Computed values

A nearest-neighbor Zr_Al–Va_N pair in AlN (aluminum nitride) was studied in DFT (r2SCAN), where its (2+/3+) thermodynamic transition level above the valence band edge equals 0.04 eV, its (+/2+) thermodynamic transition level above the valence band edge equals 2.09 eV, its (0/+) thermodynamic transition level above the valence band edge equals 2.70 eV, its (-/0) thermodynamic transition level above the valence band edge equals 3.68 eV and its (2-/-) thermodynamic transition level above the valence band edge equals 4.35 eV.
Within PBE0, C on Al's site next to Zn on Al's site in α-Al2O3 (R-3c) (remark: C_Al–Zn_Al(-3) has rearranged away from the named sites; the host may rearrange around C_Al–Zn_Al(-3)) is found to have a (3-/2-) thermodynamic transition level above the valence band edge of 6.45 eV.
Within r²SCAN with HSE06 band edges, the O_i defect in Ba3As2P4O16 (C2/c) (remark: further charges may be stable) is found to have a (2-/0) thermodynamic transition level above the valence band edge of 2.91 eV and a (2-/0) thermodynamic transition level below the conduction band edge of 3.26 eV.
The S_As defect in InAsS3 (Pnma) was studied in r²SCAN+rVV10 with HSE06 band edges, where its (0/+) thermodynamic transition level above the valence band edge equals 0.71 eV, its (0/+) thermodynamic transition level below the conduction band edge equals 0.95 eV, its (-/0) thermodynamic transition level above the valence band edge equals 0.81 eV and its (-/0) thermodynamic transition level below the conduction band edge equals 0.85 eV.